Calculated properties

Formula	Case	Functional	Remark	Result
amorphous SiO₂ film surface with an areal OH density of 4.1/nm²	reaction O-H* + HfCl4 → O-HfCl3* + HCl at a full inhibitor layer of methanesulfonic acid (bound by MeSO3H + OH* → CH3SO3* + H2O; 3.4 per nm²), 1.45 nm² of surface per supercell	ωB97M-V//r2SCAN+rVV10	not checked against measurements; one patch of a glass that a learned potential made; the slab has a lower form	transition-state energy (relative to the separated reactants) 0.23 eV; activation barrier (from the adsorbed state) 1.74 eV; shift of the transition-state energy by the inhibitor (inhibited less uninhibited surface, each at its best site) 0.95 eV; reaction energy (from the separated reactants to the adsorbed products) 0.12 eV; reaction energy (from the separated reactants to the separated products) -0.43 eV
amorphous Al2O3 with 7.2 OH per nm²	reaction Mo(cht)(CO)3 → Mo(cht)(CO)2* + CO (Mo(cht)(CO)3 = tricarbonyl(cycloheptatriene)molybdenum) at a full inhibitor layer of acetic acid (bound by AcOH + OH* → C2H3O2* + H2O; 5.4 per nm²), less one molecule per cell,, 1.11 nm² cell	ωB97M-V//r2SCAN+rVV10	not checked against measurements; a spectator ligand has slipped on or left its metal; one patch of a glass that a learned potential made; the reference layer relaxed to a lower form; the slab has a lower form	transition-state energy (relative to the separated reactants) 1.44 eV; activation barrier (from the adsorbed state) 2.42 eV; shift of the transition-state energy by the inhibitor (inhibited less uninhibited surface, each at its best site) 1.26 eV; reaction energy (from the separated reactants to the adsorbed products) 1.30 eV; reaction energy (from the separated reactants to the separated products) 1.25 eV
a-Si₃N₄ slab terminated by NH₂ (4.3 nm⁻²) and NH (4.3 nm⁻²)	reaction [C5H7O2]* + Mo(NtBu)2(NMe2)2 → NMe2* + [C5H7O2]Mo(NtBu)2(NMe2) (Mo(NtBu)2(NMe2)2 = bis(tert-butylimido)bis(dimethylamido)molybdenum) at a full inhibitor layer of acetylacetone (enol) (bound by Hacac + NH2* → C5H7O2* + NH3; 3.4 per nm²), 1.16 nm² of surface per supercell	HSE06-D3(BJ)//r2SCAN+rVV10	not checked against measurements; from a constrained structure, not a true saddle; its edge-sharing tetrahedra may be unusually reactive; one patch of a glass that a learned potential made; the slab has a lower form	transition-state energy (relative to the separated reactants) 5.03 eV
amorphous HfO2 with 6.7 OH per nm²	reaction O-H* + HfCp2Me2 → O-Hf(C5H5)2Me* + CH4 (HfCp2Me2 = bis(cyclopentadienyl)dimethylhafnium) at a full inhibitor layer of trimethoxy(propyl)silane (bound by Si(nPr)(OMe)3 + H* → SiC5H13O2* + CH4O; 2.5 per nm²), less one molecule per cell,, 1.19 nm² cell	ωB97M-V//r2SCAN+rVV10	not checked against measurements; one patch of a glass that a learned potential made	transition-state energy (relative to the separated reactants) 0.32 eV; activation barrier (from the adsorbed state) 1.51 eV; shift of the transition-state energy by the inhibitor (inhibited less uninhibited surface, each at its best site) 0.65 eV; reaction energy (from the separated reactants to the adsorbed products) -1.79 eV; reaction energy (from the separated reactants to the separated products) -1.79 eV
clean (100) surface of TiN	reaction [C4H4N]* + Ru(tmm)(CO)3 → [C4H4N]Ru(tmm)(CO)2* + CO (Ru(tmm)(CO)3 = tricarbonyl(trimethylenemethane)ruthenium) at a full inhibitor layer of pyrrole (bound by pyrrole → C4H4N* + ½ H2; 3.9 per nm²), 1.78 nm² of surface per supercell	r2SCAN+rVV10	not checked against measurements; a higher saddle may lie on the way; from a constrained structure, not a true saddle	transition-state energy (relative to the separated reactants) 1.51 eV; activation barrier (from the adsorbed state) 2.55 eV
clean W(110)	reaction Hf(NO3)4 → HfN4O12* (with its ring open) at a full inhibitor layer of bis(dimethylamino)dimethylsilane (bound by SiMe2(NMe2)2 → SiC4H12N* + C2H6N*; 1.3 per nm²), 1.48 nm² of surface per supercell	optB88-vdW//r2SCAN+rVV10	not checked against measurements	transition-state energy (relative to the separated reactants) -2.85 eV
amorphous MoO3 with 4.1 OH per nm² (a model of molybdenum's native oxide)	reaction OH* + Hacac → acac* + H2O (Hacac = acetylacetone (enol)), 1.46 nm² cell	HSE06-D3(BJ)//r2SCAN+rVV10	r2SCAN+rVV10 missed its lab check on barriers; one patch of a glass that a learned potential made	transition-state energy (relative to the separated reactants) -0.51 eV
clean Ru(0001)	reaction TiBr4 → TiBr3* + Br*, 1.01 nm² of surface per supercell	rev-vdW-DF2//r2SCAN+rVV10	r2SCAN+rVV10 missed its lab check on barriers; a higher saddle may lie on the way; other bonds change too	transition-state energy (relative to the separated reactants) -3.74 eV
Si(111) with one H on each top Si atom	etch step (*Si)SiI3 + I(g) → *Si• + SiI4(g) (I• breaking the last Si-Si back bond), periodic surface cell, 1.15 nm² in area	rev-vdW-DF2//r2SCAN+rVV10	r2SCAN+rVV10 missed its lab check on barriers; a lower path may exist; its electronic state is in doubt; semilocal DFT tends to lower or remove radicals' barriers; without the halogen atom's spin-orbit coupling	transition-state energy (relative to the separated reactants) 0.30 eV
clean Mo(110)	reaction Ru(tmm)(CO)3 → C7H5O3Ru* + H* (by C-H scission; Ru(tmm)(CO)3 = tricarbonyl(trimethylenemethane)ruthenium), 1.12 nm² of surface per supercell	r2SCAN+rVV10	this method missed its lab check on barriers	transition-state energy (relative to the separated reactants) -5.18 eV
hydroxylated m-ZrO₂(1̄11) with 4.5 bridging OH/nm²	reaction Zr(NMe2)4 → Zr(NMe2)3* + NMe2* (with further changes of bonds; Zr(NMe2)4 = tetrakis(dimethylamido)zirconium), 1.33 nm² of surface per supercell	HSE06-D3(BJ)//r2SCAN+rVV10	r2SCAN+rVV10 missed its lab check on barriers; a lower path may exist	transition-state energy (relative to the separated reactants) -1.95 eV
SrTiO₃ (amorphous)	reaction Sr-O + H2O → Sr-OH + H-O of one molecule with one Sr-O bond, at one 2.41 Å bond picked for a low product, with the attacked Sr bonded to 7 O, and the leaving O to 1 Ti and 3 Sr at angles of 98°, 112° and 116° to the bond	rev-vdW-DF2 on r2SCAN+rVV10 geometries	barely checked against measurements; a learned potential made the glass; other bonds change too; probably about 0.2 eV too low, to judge by coupled cluster on molecules; the search is unsure in glasses with a metal; the attacked bond doesn't fully break	transition-state energy (relative to the free gas and the empty glass) -0.42 eV; activation barrier (from the molecule's lowest state beside the bond) 0.57 eV